Calculated properties

Within RPBE, CH<sub>2</sub> on Ru(0001)-(1×1)-H with H in fcc hollow sites (undissociated, 0.99 molecules/nm²) (remark: a bond of the surface opens) is found to have a minimum C-H distance between adsorbate C and surface H of 1.11 angstrom.